First-principles data

| crystal | symmetry | functional | energy separation between the two highest valence bands [eV] |
|---|---|---|---|
| Ba13Sn8Si6As22 | I-42m, tetragonal | r2SCAN+rVV10 | 0.00 |
| Ba4Te3Br2 | C2/m, monoclinic | r2SCAN+rVV10 | 0.01 |